Simulation summary

phosphorus in-diffusion at the Si/Ti-terminated C54-TiSi2(131) surface, a < b < c setting, P coverage 1.4 nm⁻², inward, lowest-energy surface site → lowest-energy site ≤ 2.15 Å deep by RPBE on rescaled rev-vdW-DF2 geometries (remark: not checked against measurements; the saddle leads to a state with a displaced host atom) -> overall barrier (without zero-point energy) 3.88 eV